Computed values

DFT (r2SCAN) predicts that B on O's site in MgO (space group Fm-3m) (charge +3, B relaxed off the site, like an interstitial beside a vacancy) has a distance of the boron atom from its nominal lattice position of 1.81 angstrom.
DFT (r2SCAN) predicts that B_N in wurtzite aluminum nitride (space group P6₃mc, #186) (net charge +4, off-centre B in the optimised geometry, akin to an interstitial with an adjacent vacancy) has a distance of the boron atom from its nominal lattice position of 1.87 angstrom.
DFT (r2SCAN) predicts that B on Ge's site in diamond-cubic Ge (space group Fd-3m) (charge -1) has a distance of the boron atom from its nominal lattice position of 0.01 angstrom.
DFT (r2SCAN) predicts that B_In in bixbyite indium sesquioxide (space group Ia-3, #206) (neutral B_In, C2 host site, B relaxed into an interstitial-vacancy-like configuration) has a distance of the boron atom from its nominal lattice position of 1.03 angstrom.
DFT (r2SCAN) gives a substitutional B impurity at the Zn site in zinc(II) oxide (charge +1) a distance of the boron atom from its nominal lattice position of 0.01 angstrom.
DFT (r2SCAN) predicts that B_C in 4H-silicon carbide (neutral defect with 1 unpaired electron, at the C k site of the 4H polytype) (remark: rough, as its electronic state depends on the k-points) has a distance of the boron atom from its nominal lattice position of 0.05 angstrom.
DFT (r2SCAN) gives B_In in ZnInGaO₄ (indium gallium zinc oxide) (space group R3m, #160) (ordered structure, neutral defect, B relaxed off-site, resembling an interstitial–vacancy pair) a distance of the boron atom from its nominal lattice position of 1.01 angstrom.